r²SCAN gives tetragonal Fe₄CoAl [P4/mmm, no. 123] a quadrupole coupling size (Al) of 1.44 MHz and a highest NQR line (Al) of 0.432 MHz.
r²SCAN+rVV10 predicts that monoclinic RbAg₂BrCl₂ [P2₁/m, no. 11] has a mean Bader charge (Rb) of 0.87 e, a mean Bader charge (Ag) of 0.47 e, a mean Bader charge (Br) of -0.49 e and a mean Bader charge (Cl) of -0.66 e.
r²SCAN+rVV10 gives tetragonal Rb₄TlCl₅ [I4/m, no. 87] an energy above hull of 11 meV/atom, a cohesive energy of 3.28 eV/atom, a density of 3.49 g/cm³ and a formation energy with spin-orbit coupling of -2.040 eV/atom.
r²SCAN shifted to the HSE06 gap gives trigonal CaPdF₆ [P3̄1c, no. 163] a refractive index at long wavelengths of 1.65, an electronic permittivity of 2.71, a refractive index at 589 nm of 1.68, a birefringence at long wavelengths of 0.018, a birefringence at 589 nm of 0.019 and a Abbe number of 33.